lithium rhodium oxide Li5Rh3O8 (R-3m)
functional: DFT-r2SCAN
bulk modulus: 123 GPa

palladium tin sulfide Pd2SnS12 (P-1)
functional: r2SCAN+rVV10
bulk modulus: 23 GPa

Co2O2(TeO3) (C2/c)
functional: r2SCAN+rVV10
bulk modulus: 100 GPa

cesium iron oxide CsFeO2 (P21)
functional: r2SCAN+U
bulk modulus: 38 GPa

Th2GeTe (R-3m)
functional: r2SCAN+rVV10
bulk modulus: 84 GPa

LiV4Co2B12 (Immm)
functional: DFT-r2SCAN
bulk modulus: 273 GPa

lithium chromium oxide Li5Cr6O12 (C2/c)
functional: r2SCAN+U
bulk modulus: 137 GPa

YRuSiO6 (P-31c)
functional: DFT-r2SCAN
bulk modulus: 186 GPa